Calculated properties

compound & space group & method & G_VRH [GPa] & aggregate Young's modulus Y (VRH) [GPa] & second-order elastic constant C11 [GPa] & second-order elastic constant C12 [GPa] & second-order elastic constant C44 [GPa] & maximum zone-centre phonon frequency ω_max of the modelled cell [cm^-1] \\
\hline
Zn3LiNaTe4 & P-43m & SevenNet-0 (machine-learned potential) & 12.79 & 33.71 & 45.70 & 23.28 & 13.97 & 301.4 \\